First-principles data

rVV10 predicts that monoclinic TaW3S5Te3 (#6) has a mean density of states in a window of roughly ±0.4 eV centred on E_F of 0.409 states/eV per atom.
LDA predicts that a Fe_Pt center in Cr3Si-type V3Pt (site fraction 1/8) has a mean density of states in a window of roughly ±0.4 eV centred on E_F of 1.207 states/eV per atom.
HSE06 gives Ti-site vanadium in ε-dititanium nitride (#136) (12.5% V-doped) a mean density of states in a window of roughly ±0.4 eV centred on E_F of 0.353 states/eV per atom.
HSEsol gives tetragonal Y2TaPt9 (#123) a mean density of states in a window of roughly ±0.4 eV centred on E_F of 0.288 states/eV per atom.
MS-PBEl predicts that Al substituting for Ge (site 1 of 2) in ScGe2BiTe5 (R3m) (25% Al) has a mean density of states in a window of roughly ±0.4 eV centred on E_F of 0.309 states/eV per atom.
LDA gives orthorhombic Zr4AlN2 (#63) a mean density of states in a window of roughly ±0.4 eV centred on E_F of 0.418 states/eV per atom.
HSE03 gives a neutral Al_Ni center (next to 8 Al, 1 Ni and 5 Rh) in tetragonal RhNiAl2 (#123) (24-atom host supercell) (remark: doubtful: the average over energy may be far from the value at the Fermi level itself, and can even change the other way) a mean density of states in a window of roughly ±0.4 eV centred on E_F of 0.387 states/eV per atom.
rev-vdW-DF2 gives orthorhombic Y3Pt2Si3 (#63) a mean density of states in a window of roughly ±0.4 eV centred on E_F of 0.401 states/eV per atom.
r2SCAN+D3(BJ) predicts that monoclinic BaSrRhO3 (#12) has a mean density of states in a window of roughly ±0.4 eV centred on E_F of 0.374 states/eV per atom.
PBEsol gives a Mg_Ag center (5-fold site) in tetragonal La2Ag3InAl4 (#115) (site fraction 1/12) a mean density of states in a window of roughly ±0.4 eV centred on E_F of 0.466 states/eV per atom.
mBEEF predicts that triclinic V8GaC4 (#2) has a mean density of states in a window of roughly ±0.4 eV centred on E_F of 0.647 states/eV per atom.
r2SCAN+SOC gives cubic PdBiAs (#198) a mean density of states in a window of roughly ±0.4 eV centred on E_F of 0.385 states/eV per atom.